monoclinic In₂Cu₂Se₃S (No. 5) by DFT (PBEsol) => bulk elastic modulus 66 GPa
hexagonal HfN (No. 194), (112̄0) surface plane, 7.9-Å-thick slab by DFT (PBEsol) => D(E) averaged from about 0.2 eV below to about 0.2 eV above EF 0.331 states/eV per atom